trigonal CsTlThCl6 in P-31c, no. 163
functional: r²SCAN+rVV10 shifted to the HSE06 gap
real part of the refractive index at 589 nm with the electric field perpendicular to c: 1.80
nc(589 nm): 1.75